Calculated properties

Crystal, Symmetry, Method, Result
MgInSn2Se5, No. 36, r2SCAN+rVV10, shortest In–Se distance 2.53 angstrom; shortest Sn–Se distance 2.63 angstrom; shortest Mg–Se distance 2.74 angstrom
TlBiF6, P-31c, r2SCAN, electron mass m* in the basal (ab) plane 1.2 m_e; electron effective mass along c 0.70 m_e
RhIr3, No. 139, r2SCAN, elastic stiffness constant C11 586 GPa; elastic stiffness constant C12 239 GPa; elastic stiffness constant C13 243 GPa; elastic stiffness constant C33 584 GPa; elastic stiffness constant C44 262 GPa; elastic stiffness constant C66 261 GPa
Pt2ZrAl, No. 62, r2SCAN, real part of the dielectric constant at a wavelength of 633 nm 5.0; imaginary dielectric function ε2(633 nm) 23
Ni8GaAs2, No. 71, r2SCAN, optical reflectivity R at 450 nm 46 %; optical reflectivity R at 550 nm 57 %; optical reflectivity R at 633 nm 61 %; optical reflectivity R at 650 nm 61 %
Ag3SiF8, No. 21, r2SCAN, shortest Si–F distance 1.68 angstrom; shortest Ag–F distance 2.16 angstrom
Ca3ZrRh4, P4/mmm, r2SCAN, ⟨V_Bader⟩(Ca) 12.6 Å^3; ⟨V_Bader⟩(Zr) 13.2 Å^3; ⟨V_Bader⟩(Rh) 25.4 Å^3
V2WAl, No. 123, r2SCAN, EFG Vzz (Al) 1.11 ×10²¹ V/m²; (Vxx − Vyy)/Vzz at the Al site 0.00; absolute value of the nuclear quadrupole coupling constant of aluminum 3.92 MHz; highest Al NQR frequency 1.18 MHz
KCr2O4, No. 10, HSE06, maximum absolute local magnetic moment on Cr (atomic-sphere integration) 2.37 μ_B
Sc8Rh2Al, No. 44, r2SCAN, ωp 1.84 eV; √⟨v_F²⟩ 2.01 ×10⁵ m/s; λ × ρ0 31.1 ×10⁻¹⁶ Ω m²; smallest principal plasma frequency 1.64 eV; plasma frequency along the direction where it is highest 2.07 eV; ρ × λ (best axis) 26.1 ×10⁻¹⁶ Ω m²
PdTeSe4, No. 12, r2SCAN+rVV10, "ε″ (interband, 0.5 eV) 7.3; ε″ (interband, 0.75 eV) 6.0; ε″ (interband, 1 eV) 5.9; ε″ (interband, 1.25 eV) 8.3; ε″ (interband, 1.5 eV) 22; ε″ (interband, 2 eV) 26"
Ca2MgMoO6, No. 12, r2SCAN, ⟨V_Bader⟩(Ca) 11.7 Å^3; ⟨V_Bader⟩(Mg) 4.4 Å^3; ⟨V_Bader⟩(Mo) 8.2 Å^3; ⟨V_Bader⟩(O) 13.2 Å^3